Computed values

r²SCAN run on hexagonal Hf4ZnInN2 in P-6m2, neutral In on the Zn site (In_Zn), periodic cell with 32 atoms finished: average outward displacement of the defect's nearest neighbors = 0.032 Å, max. displacement of host atoms = 0.081 Å
N12 run on triclinic Te3Se8IO3 in P1, middle dopant–dopant configuration (remark: doubtful: it includes the strain energy of another functional's geometry) finished: pair interaction energy (negative = attractive) = -1.268 eV
HSE run on hexagonal V4InAlC2(11-20) surface in P-6m2, 5.9-Å-thick slab finished: mean density of states in a window of roughly ±0.2 eV centred on EF = 0.312 states/eV per atom
HSE run on orthorhombic TiNb2Ge6(001) surface in C222, 6.8-Å-thick slab (remark: doubtful: it includes the strain energy of another functional's geometry) finished: surface formation energy = 2.10 J/m^2
PET-MAD-S 1.6 (machine-learned potential) run on tetragonal Sc2Ag2CrW3O16 in P-4m2 (remark: doubtful: the cell and its end members may not have kept one structure) finished: energy of mixing ΔE_mix (reference states: ScAgCr2O8 and ScAgW2O8, both in space group I-4m2) = -15.13 meV atom⁻¹
r2SCAN+SOC run on IrSn in P-3m1, Sb substituting for Ir, 1 in 18 (remark: doubtful: it includes the strain energy of another functional's geometry) finished: ΔE_sub = 1.55 eV
GGA-PBEsol run on AlB2-type CrB2(11-20) surface in P6/mmm, 4.4-Å-thick slab finished: mean density of states in a window of roughly ±0.2 eV centred on EF = 0.531 states/eV per atom, electron spin polarization in an energy window around EF = 20.96 %, maximum atom-resolved spin moment = 0.410 μ_B
PET-OMat-S (machine-learned potential) run on orthorhombic In2Ga3P4As in Imm2, neutral P vacancy (V_P) (site 2 of 4), 30 atoms per supercell, pure elements as reference finished: E_form = 1.90 eV